HfTi2C in Cmmm, (100) surface, 4.6 Å film by mBEEF (remark: doubtful: it includes the strain energy of another functional's geometry) -> surface energy 1.81 J/m2
orthorhombic antiperovskite Sr3SiO(100), slab thickness = 10.6 Å by r²SCAN+rVV10 -> ionization energy 1.96 eV